## aqueous-phase scission of the Si-N linkage of the cluster Si(NH₂)(OH)₂-NHSiH₃ (model for Si3N4) by HO₂⁻, keeping the anion's O-O bond unbroken, 3 additional explicit H₂O, etchant at 1 mol L⁻¹, associative reaction path
PBE0-D3(BJ)/SMD//B3LYP-D4 results
remark: this method missed its lab check; the change with temperature is unreliable; a deeper minimum may come first, from which it would be higher; ωB97M-V's Si-N barriers are far below those from measured etch rates
log₁₀(k_TST/s⁻¹) per bond (80 °C, [etchant] = 1 M): 5.9

## the aqueous cleavage of the Si-O bond of Si(OSiH3)2(OH)-OH (a cluster model of SiO2) by H2F3⁻, 3 further explicit waters, etchant at 1 mol/L, associative path
LC-ωPBE-D3(BJ)/SMD//B3LYP-D4 results
remark: this method missed its lab check; the change with temperature is unreliable
log₁₀(k_TST/s⁻¹) per bond (80 °C, [etchant] = 1 M): 2.7